First-principles data

r2SCAN+rVV10 predicts that a shorted capacitor of tetragonal (P4mm) PbTiO3 (001) between Pt(001) electrodes (17 cation planes thick, ending in PbO, fcc Pt strained to fit the film, abrupt single-domain model, with Sr in place of all the outermost cations at its top interface) (remark: not checked against measurements; carriers spilled into the film in r2SCAN+rVV10, so barriers and fields reflect a pinned band edge, not the interface) has a ferroelectric modulation of the two-interface mean electron barrier (P↑ minus P↓) of -0.84 eV and a top-contact voltage for zero energy difference between opposite polarizations, to linear order of -0.28 V.
LDA on r2SCAN+rVV10 geometries gives the Mo(110)/wz-Al0.67Sc0.33N(0001)/Mo(110) heterostructure under short-circuit conditions (8 cation planes thick, ordered alloy with zigzag chains of the rarer cation, bcc Mo strained to fit the film, abrupt single-domain model, with 1 N added for each outermost cation at its top interface) (remark: not checked against measurements; an electrode reconstructed) a ferroelectric modulation of the two-interface mean electron barrier (P↑ minus P↓) of -0.09 eV and an up-polarity energy with respect to down polarity of -1.80 J m-2.
RPBE on r2SCAN+rVV10 geometries gives an MFM capacitor at V = 0 (film: Pca21 Hf0.5Zr0.5O2 (001), both electrodes: W (110)) (8-cation-layer ordered-alloy film, bcc-W electrodes strained to the film lattice, monodomain, sharp interfaces, P relative to cubic fluorite, top interface with 1/2 extra H per terminal cation) (remark: not checked against measurements) a ferroelectric modulation of the two-interface mean electron barrier (P↑ minus P↓) of -0.18 eV and an up-polarity energy with respect to down polarity of -0.11 J m-2.
r2SCAN+rVV10 predicts that a short-circuited SrRuO3/PbTiO3/SrRuO3 (001) capacitor with a tetragonal P4mm film and SrO-terminated electrodes (17 cation planes thick, ending in TiO2, cubic perovskite SrRuO3 strained to fit the film, abrupt single-domain model, with Sn in place of all the outermost cations at its top interface) (remark: not checked against measurements; sensitive to spin; a band edge is near the Fermi level in r2SCAN+rVV10, so carriers may spill into the film; carriers spilled into the film in r2SCAN+rVV10, so barriers and fields reflect a pinned band edge, not the interface) has a ferroelectric modulation of the two-interface mean electron barrier (P↑ minus P↓) of 0.16 eV.
TASK on r2SCAN+rVV10 geometries predicts that a short-circuited TiN(111)/Hf0.5Zr0.5O2(001)/TiN(111) capacitor with a polar Pca2_1 film and Ti-terminated electrodes (8 cation planes thick, ordered alloy, rock-salt TiN strained to fit the film, abrupt single-domain model, polarization counted from cubic fluorite, with Ti in place of all the outermost cations at its top interface) (remark: not checked against measurements; sensitive to spin) has a ferroelectric modulation of the two-interface mean electron barrier (P↑ minus P↓) of -0.17 eV.
r2SCAN+rVV10 predicts that an MFM capacitor at V = 0 (film: Pca21 Hf0.5Zr0.5O2 (111), both electrodes: Ru (0001)) (6 cation planes thick, ordered alloy, hcp Ru strained to fit the film, abrupt single-domain model, polarization counted from cubic fluorite, with Si in place of all the outermost cations at its top interface) (remark: not checked against measurements) has a ferroelectric modulation of the two-interface mean electron barrier (P↑ minus P↓) of 0.25 eV, an up-polarity energy with respect to down polarity of -0.08 J m-2 and a top-contact voltage for zero energy difference between opposite polarizations, to linear order of 0.11 V.
r2SCAN+rVV10 predicts that the Al(111)/wz-Al0.67Sc0.33N(0001)/Al(111) heterostructure under short-circuit conditions (8 cation planes thick, ordered alloy with zigzag chains of the rarer cation, fcc Al strained to fit the film, abrupt single-domain model, with 1/3 N removed and 1/3 O added for each outermost cation at its top interface) (remark: not checked against measurements; an electrode reconstructed) has a ferroelectric modulation of the two-interface mean electron barrier (P↑ minus P↓) of -0.31 eV, an up-polarity energy with respect to down polarity of 0.32 J m-2 and a top-contact voltage for zero energy difference between opposite polarizations, to linear order of -0.15 V.
RPBE on r2SCAN+rVV10 geometries predicts that a shorted capacitor of tetragonal (P4mm) KNbO3 (001) between Al(001) electrodes (16 cation planes thick, ending in NbO2 below and KO above, fcc Al strained to fit the film, abrupt single-domain model) (remark: not checked against measurements; an electrode reconstructed; sensitive to the k-mesh; carriers spilled into the film in r2SCAN+rVV10, so barriers and fields reflect a pinned band edge, not the interface) has a ferroelectric modulation of the two-interface mean electron barrier (P↑ minus P↓) of -0.13 eV.